PET-OMat-S (machine-learned potential) run on Mg4Rh2SnGe (P-6m2), (11-20) surface, 4.4 Å film finished: surface energy σ = 0.87 J/m2
r2SCAN+SOC run on Y4NbN5 (I4), (110) surface, 10.6 Å film (remark: doubtful: it includes the strain energy of another functional's geometry) finished: surface energy σ = 1.83 J/m2
r²SCAN run on Sb4Se3Te3 (Immm), (010) surface, 9.1 Å film finished: surface energy σ = 0.15 J/m2
r2SCAN+SOC run on Ta3Nb2W5 (P2/m), (110) surface, 7.1 Å film (remark: doubtful: it includes the strain energy of another functional's geometry) finished: surface energy σ = 3.42 J/m2
HSE06 run on ZrFeSb (P63mc), (10-10) surface, 11.2 Å film (remark: doubtful: it includes the strain energy of another functional's geometry) finished: surface energy σ = 1.17 J/m2
MACE-MPA-0 (machine-learned potential) run on LaRuCoB2 (I-4m2), (100) surface, 7.5 Å film finished: surface energy σ = 1.80 J/m2
BEEF-vdW run on Ca5Ag4Zn (P4/mmm), (101) surface, 10.7 Å film (remark: doubtful: it includes the strain energy of another functional's geometry) finished: surface energy σ = 0.77 J/m2
r2SCAN+SOC run on Hf2Ru6C (Fm-3m), (111) surface, 18.3 Å film finished: surface energy σ = 2.71 J/m2
BEEF-vdW run on InAlTe2 (R3m), (11-20) surface, 6.1 Å film (remark: doubtful: it includes the strain energy of another functional's geometry) finished: surface energy σ = 0.21 J/m2
MACE-MPA-0 (machine-learned potential) run on ZnAlNO (Pca21), (100) surface, 8.2 Å film finished: surface energy σ = 1.47 J/m2
HSE06 run on Pd2NiAu3Sn6 (C2/m), (100) surface, 10.8 Å film (remark: doubtful: it includes the strain energy of another functional's geometry) finished: surface energy σ = 0.83 J/m2
MACE-MPA-0 (machine-learned potential) run on Ni2CuAl5 (R3m), (11-20) surface, 4.2 Å film finished: surface energy σ = 1.25 J/m2
PET-MAD-S 1.6 (machine-learned potential) run on Sr2NbN3 (C2/c), (001) surface, 12.5 Å film finished: surface energy σ = 1.02 J/m2
r²SCAN run on SrMgZnGe2 (I-4m2), (100) surface, 8.8 Å film finished: surface energy σ = 0.89 J/m2
GGA-PBEsol run on Y6Bi5Te (C2/m), (010) surface, 6.6 Å film finished: surface energy σ = 1.13 J/m2
GGA-PBEsol run on TaNi3 (P63/mmc), (10-10) surface, 8.8 Å film (remark: doubtful: the cell's symmetry or starting geometry may have kept it from a lower structure) finished: surface energy σ = 2.65 J/m2
LAK run on SrBe2P2 (I4/mmm), (100) surface, 9.1 Å film (remark: doubtful: it includes the strain energy of another functional's geometry) finished: surface energy σ = 1.07 J/m2
rMS-RPBEl run on LiCaBi (Pnma), (100) surface, 15.4 Å film (remark: doubtful: it includes the strain energy of another functional's geometry) finished: surface energy σ = 0.80 J/m2
HSEsol run on gadolinium pyrogermanate (C2/m), (110) surface, 5.5 Å film (remark: doubtful: it includes the strain energy of another functional's geometry) finished: surface energy σ = 1.09 J/m2
HISS run on PdGeBi (C2/m), (100) surface, 8.8 Å film (remark: doubtful: it includes the strain energy of another functional's geometry) finished: surface energy σ = 0.48 J/m2
r2SCAN+SOC run on Nb5Mo4Cu (P4/mmm), (101) surface, 9.4 Å film (remark: doubtful: it includes the strain energy of another functional's geometry) finished: surface energy σ = 3.05 J/m2
SevenNet-0 (machine-learned potential) run on La3Ga3Ge (Imm2), (010) surface, 4.4 Å film finished: surface energy σ = 0.79 J/m2
r²SCAN run on Zn2SiF8 (C2/m), (010) surface, 9.7 Å film finished: surface energy σ = 0.58 J/m2
CHGNet 0.3.0 (machine-learned potential) run on Ag2CrO2 (P-3m1), (10-10) surface, 7.6 Å film finished: surface energy σ = 0.73 J/m2